First-principles data

[optB88-vdW//rev-vdW-DF2] reaction CH3C(CH2)C(CH3)CH3* → dmbd* + H* on Ru(10-15), dmbd: 2,3-dimethylbutadiene (remark: not checked against measurements): reaction energy (each species adsorbed separately) = -0.61 eV